Crystal, System, Method, Hf Hirshfeld charge (product) [e], "Si Hirshfeld charge (reaction site, product) [e]"
gas-phase reaction HfCp2Cl2 + Si(O)(OSiH3)2 → Hf(OSi(OSiH3)2(cyclo[CHCHCHCHCH]))CpCl2, "second reactant: a molecular model of a silanone, which is an Si=O; surface modeled: silica", ωB97X-D3(BJ), 0.63, 0.55